DFT results

## SnGe3C6 (space group I-4m2)
GFN1-xTB (tight binding) results
bulk elastic modulus: 194 GPa

## uranium oxysulphide (space group P4/nmm)
DFT (r2SCAN) results
remark: doubtful
bulk elastic modulus: 143 GPa